formula	system	functional	remark	result
the aqueous equilibrium [Ga(H2O)6]³⁺ + C4H5NO4²⁻ ⇌ [Ga(C4H5NO4)(H2O)3]⁺ + 3 H2O	ligand, in any protonation state: iminodiacetate	r²SCAN-D4/SMD//B3LYP-D4 with 12 explicit outer waters	the same calculation in ωB97M-V/SMD missed its lab check; the method's mean absolute error on like measurements is 1.9 log units; a structure keeps a stray imaginary mode	log10 of the binding constant at 25 °C 18.3
association of [Sn(H$_2$O)$_5$]²⁺ and NH$_3$ yielding [Sn(NH$_3$)(H$_2$O)$_5$]²⁺ in aqueous medium	-	PBE0-D3(BJ)/SMD//B3LYP-D4 with no outer waters	the same calculation in ωB97M-V/SMD missed its lab check; the method's mean absolute error on like measurements is 8.8 log units	log10 of the binding constant at 25 °C 5.5
ligand exchange reaction [Pb(H$_2$O)$_6$]²⁺ + NH$_3$ → [Pb(NH$_3$)(H$_2$O)$_5$]²⁺ + H$_2$O in water	-	PBE0-D3(BJ)/SMD//B3LYP-D4 with no outer waters	the same calculation in ωB97M-V/SMD missed its lab check; the method's mean absolute error on like measurements is 8.8 log units	log10 of the binding constant at 25 °C 4.4
Br⁻ binding to [Cu(H$_2$O)$_4$]⁺ in water (giving [CuBr(H$_2$O)$_3$] + H$_2$O)	-	ωB97M-V/C-PCM//B3LYP-D4 with no outer waters	the same calculation in ωB97M-V/SMD missed its lab check	log10 of the binding constant at 25 °C 7.5
aqueous-phase complex formation equilibrium [Ru(H$_2$O)$_6$]³⁺ + NCS⁻ ⇄ [Ru(NCS)(H$_2$O)$_5$]²⁺ + H$_2$O	ligand, in any protonation state: thiocyanate	r²SCAN-D4/SMD//B3LYP-D4 with 12 explicit outer waters	the same calculation in ωB97M-V/SMD missed its lab check; the method's mean absolute error on like measurements is 1.9 log units	log10 of the binding constant at 25 °C 7.0
reaction of [Ru(H$_2$O)$_6$]²⁺ with C$_2$H$_2$N$_3$⁻ in water to give [Ru(C$_2$H$_2$N$_3$)(H$_2$O)$_5$]⁺ and H$_2$O	ligand, in any protonation state: 1,2,4-triazole	r²SCAN-D4/SMD//B3LYP-D4 with 12 explicit outer waters	the same calculation in ωB97M-V/SMD missed its lab check; the method's mean absolute error on like measurements is 1.9 log units; a structure keeps a stray imaginary mode	log10 of the binding constant at 25 °C 15.4
reaction of [Zn(H$_2$O)$_6$]²⁺ with C$_4$H$_4$NO$_2$⁻ in water to give [Zn(C$_4$H$_4$NO$_2$)(H$_2$O)$_5$]⁺ and H$_2$O	ligand, in any protonation state: succinimidate	r²SCAN-D4/SMD//B3LYP-D4 with no outer waters	the same calculation in ωB97M-V/SMD missed its lab check; the method's mean absolute error on like measurements is 8.8 log units	log10 of the binding constant at 25 °C 10.4
aqueous-phase complex formation equilibrium [Al(H$_2$O)$_6$]³⁺ + CH$_3$O$_3$S⁻ ⇄ [Al(CH$_3$O$_3$S)(H$_2$O)$_5$]²⁺ + H$_2$O	ligand, in any protonation state: methanesulfonate	ωB97M-V/SMD//B3LYP-D4 with 12 explicit outer waters plus a DLPNO-CCSD(T) correction found without them	the same calculation in ωB97M-V/SMD missed its lab check; the method's mean absolute error on like measurements is 2.3 log units	log10 of the binding constant at 25 °C 1.1
displacement of one H$_2$O from aqueous [TiF(H$_2$O)$_5$]³⁺ by F⁻ to form [TiF$_2$(H$_2$O)$_4$]²⁺	-	DLPNO-CCSD(T)/CBS//B3LYP-D4 plus ωB97M-V/SMD solvation with no outer waters	the same calculation in ωB97M-V/SMD missed its lab check; the method's mean absolute error on like measurements is 9.5 log units	log10 of the binding constant at 25 °C 37.6
the aqueous equilibrium [Co(H2O)6]²⁺ + H3SiO4⁻ ⇌ [Co(H3SiO4)(H2O)5]⁺ + H2O	ligand, in any protonation state: silicate	r²SCAN-D4/SMD//B3LYP-D4 with 12 explicit outer waters	the same calculation in ωB97M-V/SMD missed its lab check; the method's mean absolute error on like measurements is 1.9 log units	log10 of the binding constant at 25 °C 3.2
complex-formation step [Al(C$_2$H$_3$O$_2$)$_2$(H$_2$O)$_4$]⁺ + C$_2$H$_3$O$_2$⁻ → [Al(C$_2$H$_3$O$_2$)$_3$(H$_2$O)$_3$] + H$_2$O in aqueous medium	ligand, in any protonation state: acetate	ωB97M-V/SMD//B3LYP-D4 with 12 explicit outer waters	this method missed its lab check; the method's mean absolute error on like measurements is 1.8 log units	log10 of the binding constant at 25 °C 0.1; standard Gibbs energy of reaction at 25 °C -0.8 kJ/mol
the aqueous equilibrium [Cu(NH3)(H2O)4]²⁺ + NH3 ⇌ [Cu(NH3)2(H2O)4]²⁺	-	ωB97M-V/C-PCM//B3LYP-D4 with no outer waters	the same calculation in ωB97M-V/SMD missed its lab check	log10 of the binding constant at 25 °C 9.7
complex-formation step [Cu(H$_2$O)$_4$]⁺ + CH$_3$O$_3$S⁻ → [Cu(CH$_3$O$_3$S)(H$_2$O)$_3$] + H$_2$O in aqueous medium	ligand, in any protonation state: methanesulfonate	LC-ωPBE-D3(BJ)/SMD//B3LYP-D4 with no outer waters	the same calculation in ωB97M-V/SMD missed its lab check; the method's mean absolute error on like measurements is 8.8 log units	log10 of the binding constant at 25 °C 0.2
reaction [Ni(H$_2$O)$_6$]²⁺ + C$_7$H$_4$O$_3$²⁻ ⇌ [Ni(C$_7$H$_4$O$_3$)(H$_2$O)$_4$] + 2 H$_2$O in aqueous solution	ligand, in any protonation state: salicylate	ωB97M-V/SMD//B3LYP-D4 with 12 explicit outer waters	this method missed its lab check; the method's mean absolute error on like measurements is 1.8 log units	log10 of the binding constant at 25 °C 10.5; standard Gibbs energy of reaction at 25 °C -60.0 kJ/mol
formation of [Cr(NH$_3$)$_6$]³⁺ from [Cr(NH$_3$)$_5$(H$_2$O)]³⁺ and NH$_3$ in water with loss of H$_2$O	-	PBE0-D3(BJ)/SMD//B3LYP-D4 with 12 explicit outer waters	the same calculation in ωB97M-V/SMD missed its lab check; the method's mean absolute error on like measurements is 2.2 log units	log10 of the binding constant at 25 °C 2.4
aqueous-phase reaction [Cd(H$_2$O)$_7$]²⁺ + C$_3$H$_4$N$_2$ → [Cd(C$_3$H$_4$N$_2$)(H$_2$O)$_5$]²⁺ + 2 H$_2$O	ligand, in any protonation state: pyrazole	ωB97M-V/SMD//B3LYP-D4 with 12 explicit outer waters	this method missed its lab check; the method's mean absolute error on like measurements is 1.8 log units	log10 of the binding constant at 25 °C 3.2; standard Gibbs energy of reaction at 25 °C -18.1 kJ/mol